Calculated properties

| crystal | symmetry | functional | remark | formation energy [eV per atom] | measured |
|---|---|---|---|---|---|
| rock-salt ZrC | Fm-3m | PBEsol | - | -0.94 | formation enthalpy = -44 kcal/mol (NaCl type, 298 K) |
| tetragonal Ta2RuAl | I4/mmm, tetragonal | BLYP | - | -0.24 | - |
| trigonal PdAuInSb | P3m1, trigonal | PBEsol | - | -0.33 | - |
| tetragonal LaRu2P2 | I4/mmm, tetragonal | PBEsol | - | -1.09 | - |
| tetragonal NbTa2C3 | I4/mmm, tetragonal | PET-OMat-S (machine-learned potential) | - | -0.60 | - |
| YHg | Pm-3m | LDA | - | -0.65 | - |
| hexagonal NbVN2 | P-6m2, hexagonal | PET-OMAD-S (machine-learned potential) | - | -1.32 | - |
| cubic antiperovskite Ca3NSb | - | PBEsol | - | -1.18 | - |
| hexagonal nickel nitride (Ni3N) | P6322, hexagonal | r²SCAN | - | 0.03 | - |
| cubic Ag3Rh | Pm-3m, cubic | PBE | - | 0.23 | - |
| LaCu2 | P6/mmm | PBEsol | - | -0.17 | - |
| HfTa2C3 | P-3m1 | PET-OMat-S (machine-learned potential) | - | -0.80 | - |
| tetragonal ordered Hf0.75Ti0.25N | P4/mmm, tetragonal | PBEsol | - | -1.93 | - |
| AgRh3 | Pm-3m | LDA | - | 0.29 | - |
| trigonal PbGaSnH | P3m1, trigonal | MACE-MPA-0 (machine-learned potential) | - | 0.14 | - |
| trigonal RuIr | P-3m1, trigonal | optB88-vdW | - | -0.02 | - |
| Hf2CN | R-3m | optB88-vdW | - | -1.60 | - |
| D022 titanium trialuminide | - | LAK | doubtful: it includes the strain energy of another functional's geometry | -0.43 | formation enthalpy = -149.6 kJ/mol (from fcc Al and alpha-Ti) |
| tetragonal Cd2BeSeTe2 | I-4m2, tetragonal | r²SCAN | - | -0.55 | - |
| tetragonal ordered W0.5Mo0.5GeSi | P4mm, tetragonal | PBEsol | - | -0.31 | - |
| Sc4Se3N | Pm-3m | PET-OMAD-S (machine-learned potential) | - | -1.47 | - |
| NbTaW2 | P4/mmm | PBE | - | -0.07 | - |
| tetragonal Zr3CN2 | I4/mmm, tetragonal | PBEsol | - | -1.63 | - |
| trigonal Co2IrAl3 | P-3m1, trigonal | LDA | - | -0.74 | - |